the gas-phase silylation Cu(acac)2 + Si2H6 → Cu(SiH3)(acac) + SiH3OC(CH3)(CHC(CH3)(O)) (acac: acetylacetonate) was studied in ωB97X-D3(BJ), where its r_Cu–Si (new bond in product 1) equals 2.30 Å, its MBO(Cu–Si) for the new bond in the first product equals 0.93 and its Hirshfeld charge of Cu in the first product equals 0.48 e.
the gas-phase silylation Cu(P(CH3)3)Cp + SiH4 → Cu(P(CH3)3)(SiH3) + CpH was studied in ωB97X-D3(BJ), where its r_Cu–Si (new bond in product 1) equals 2.30 Å, its MBO(Cu–Si) for the new bond in the first product equals 0.96, its Hirshfeld charge of Cu in the first product equals 0.14 e, its H–C internuclear separation for the new bond in the second-listed product equals 1.11 Å and its H-C Mayer BO (bond formed, product 2) equals 0.92.
CuI + Si2H6 → Cu(SiH3) + SiH3I (silylation, gas phase) was studied in ωB97X-D3(BJ), where its r_Cu–Si (new bond in product 1) equals 2.25 Å, its MBO(Cu–Si) for the new bond in the first product equals 1.07, its Hirshfeld charge of Cu in the first product equals 0.23 e, its Si–I internuclear separation for the new bond in the second-listed product equals 2.42 Å, its Si-I Mayer BO (bond formed, product 2) equals 1.14 and its net charge on Si in the second product from Hirshfeld population analysis equals 0.28 e.